{"formula": "CaFe4(PO4)4", "sg": "P1, No. 1", "xc": "r2SCAN+U", "average Bader charge of Ca [e]": 1.67, "average Bader charge of Fe [e]": 1.74, "average Bader charge of P [e]": 3.89, "average Bader charge of O [e]": -1.51}
{"formula": "Ca2Pd3Ag", "sg": "P63/mmc", "xc": "DFT (r2SCAN)", "principal component of the electric field gradient at the calcium site [×10²¹ V/m²]": -0.47, "asymmetry parameter of the electric field gradient at Ca": 0.00, "abs(C_Q) for Ca [MHz]": 0.463, "highest nuclear quadrupole resonance frequency of calcium [MHz]": 0.099, "principal component of the electric field gradient at the palladium site [×10²¹ V/m²]": -10.4, "asymmetry parameter of the electric field gradient at Pd": 0.12}